We ran PBEsol on KTlGe2H6 [Pm] and found that its hole conductivity effective mass (directional harmonic mean) is 0.985 m0, its Voigt–Reuss–Hill shear modulus is 5.95 GPa, its VRH Young's modulus is 15.47 GPa, its Poisson's ratio from the Hill-averaged bulk and shear moduli is 0.300 and its polycrystalline P-wave velocity is 2.246 km/s.
When NiNb2O6 [P4_2/mnm] is calculated with TASK, the magnetic moment per atom is 0.22 Bohr magnetons per atom.
When PbZn4Te5 [I-4m2] is calculated with HSE06, the calculated smallest direct gap is 1.957 eV.
We ran PBEsol on Ru3GaGe2 [P63/mmc] and found that its DOS near EF (about ±0.4 eV) is 1.218 states/eV per atom, its maximum zone-centre vibrational frequency of the computational cell is 343.4 1/cm and its energy relative to the P6/mmm ordering with 60% unlike pairs is 85.13 meV atom⁻¹.
We ran MS0 on ErZrCo2 [P4/mmm] and found that its magnetic moment per atom is 1.12 Bohr magnetons per atom.
When ordered Si0.5Ge0.5S2 [C2] is calculated with MACE-MPA-0 (machine-learned potential), the Voigt–Reuss–Hill shear modulus is 15.46 GPa, the VRH Young's modulus is 37.83 GPa, the maximum zone-centre vibrational frequency of the computational cell is 485.3 1/cm, the relative energy vs. I-4 ordering is 3.166 meV atom⁻¹, the Poisson's ratio from the Hill-averaged bulk and shear moduli is 0.223 and the polycrystalline P-wave velocity is 4.085 km/s.
We ran PBEsol on AuAg4CuSn4 [Pm] (at 2 GPa) and found that its longest Sn bond length in the first coordination shell is 3.234 Å and its relative change in volume ΔV/V0 is -2.314 %.
When LaYSi2O7 [C2/c] (C2-type order, 33% pairs of dissimilar atoms) is calculated with r2SCAN, the V/N is 13.9 Å^3/atom.
When Zr2CuAsP [P3m1] (under 2.5 GPa pressure) is calculated with AM05, the DOS near EF (about ±0.2 eV) is 0.480 states/eV per atom.
We ran r2SCAN on La2Cu2Au3 [C2/m] (under 3 GPa pressure) and found that its V/N is 20.3 Å^3/atom.
We ran GAM on MnNi3S4 [P-43m] (remark: without LO-TO splitting) and found that its highest optical phonon frequency at Γ is 431 1/cm.
We ran PBEsol on SrLaAu4Sn4 [P4mm] (remark: doubtful: the k-mesh, or the interpolation on it, may be too coarse) and found that its DOS near EF (about ±0.2 eV) is 0.381 states/eV per atom.
We ran r²SCAN+D3(BJ) on C2H6N4O2 [P2_1/c] (remark: doubtful) and found that its average electron effective mass is 1.77 m0.
We ran BEEF-vdW on Ta2Au2C [R-3m] and found that its E_f is -0.35 eV per atom.
When Ni2GaS3 [Cm] (Imm2 order) is calculated with r2SCAN, the DOS near EF (about ±0.4 eV) is 0.814 states/eV per atom and the relative energy vs. Cc ordering is 7.226 meV atom⁻¹.
We ran HSE06 on UAuCu4 [F-43m] and found that its calculated E_gap is 0.00 eV. Experiment gives it a band gap of 0 eV (AuBe5 type, a metal, no gap).